First-principles data

(11-20)-oriented NaAgClBr surface [#160], 8.1 Å slab by DFT-PBE -> EA 3.16 eV
(001)-oriented tetragonal NaBH4 surface [#137], 14.5 Å slab by DFT (r2SCAN) -> EA 0.53 eV
Mo2S3Se [P21/m], sheet, 2 layers by optB88-vdW -> EA 4.64 eV
Lu2S3 [R-3c], (0001) surface, 9.0 Å film by DFT (r2SCAN) -> EA 4.51 eV
Ge5Si [I-4m2], (100) surface, 4.0 Å film, hydrogen-capped by DFT-PBE -> EA 3.13 eV
As4P3Br3 [#8], free-standing 2D crystal, 2-layer stack by DFT (LDA) (remark: doubtful) -> EA 4.85 eV
Ge4SeS3, free-standing 2D crystal by optB86b-vdW -> EA 3.35 eV
SiP, free-standing 2D crystal by PBEsol+D3 -> EA 3.86 eV